Calculated properties

When a Ge interstitial (Ge_{i}) in wurtzite beryllia [P6_3mc, #186] (lowest-energy structure on the migration pathway) is calculated with PBEsol (remark: a rival form or path lies close; not checked against measurements), the lowest principal value of the elastic dipole (positive if it expands the crystal) (charge 0) is 26.8 eV, the middle principal value of the elastic dipole (positive if it expands the crystal) (charge 0) is 35.4 eV and the highest principal value of the elastic dipole (positive if it expands the crystal) (charge 0) is 38.6 eV.
We ran HSE06 ΔSCF on r2SCAN+rVV10 geometries on a surface Al atom (bonded to 3 O, and to Cl of the adsorbate; 0.2 Å below the adsorbate-free surface's top heavy atom) beside intact adsorbed ZrCl4 on pristine am-Al2O3 surface (surface coverage 0.90 nm⁻²) (remark: its lab check passed, but had no case like this; one small patch, and a learned potential made the glass; at best metastable, as a reacted form is lower) and found that its core-level Al 2p3/2 binding-energy shift (relative to the substrate's own line) is 0.07 eV.
When an O vacancy (charge 0; 4.2 Å into the amorphous Al2O3 from the interface; nearest its centre are Al at 1.5 Å, Al at 1.7 Å and Al at 1.9 Å) in a stack of amorphous HfO2 film on amorphous Al2O3 is calculated with PBEsol on HSE06 geometries (remark: atoms' shifts narrowly missed their lab check; one small model of the interface), the initial-state Al 2p binding-energy shift caused by the defect (one atom 1.5 Å from the defect's centre) is -0.14 eV, the initial-state Al 2p binding-energy shift caused by the defect (one atom 1.7 Å from the defect's centre) is 0.04 eV, the initial-state Al 2p binding-energy shift caused by the defect (one atom 1.9 Å from the defect's centre) is 0.22 eV, the initial-state O 1s binding-energy shift caused by the defect (one atom 2.3 Å from the defect's centre) is 0.28 eV, the initial-state O 1s binding-energy shift caused by the defect (one atom 2.6 Å from the defect's centre, the lower in value of 2 sorts there) is 0.08 eV and the initial-state O 1s binding-energy shift caused by the defect (one atom 2.6 Å from the defect's centre, the higher in value of 2 sorts there) is 0.17 eV.
When the removal of one surface atom as InO(g) on InP(110) slab, initially bare, with O surface coverage of 0.7 atoms per square nanometre (A = 1.47 nm² per surface cell) is calculated with rev-vdW-DF2//r2SCAN+rVV10 (remark: not checked against measurements; an upper bound; this coverage is unstable against its neighbours, or a lower structure was missed), the removal energy (at the easiest site found, with any ligands taken from the surface) is 5.19 eV.